Simulation summary

formula & case & method & remark & shortest distance from the molecule's H to the surface's H [Å] & net Bader charge of the adsorbed molecule [e] \\
\hline
amorphous Al2O3 with 7.2 OH per nm², carrying the product of Ru(dmbd)(CO)3 → Ru(dmbd)(CO)2* + CO & H2 adsorbed, 1.11 nm² cell & r²SCAN+rVV10 & one patch of a glass that a learned potential made; the slab has a lower form & 2.42 & 0.00 \\